Simulation summary

At the PET-OMAD-S (machine-learned potential) level, Au2In2Sn in P-3m1 shows an average volume per atom of 23.2 Å^3/atom.
At the PET-OMAD-S (machine-learned potential) level, CaSe2 in Pnnm shows an average volume per atom of 28.3 Å^3/atom.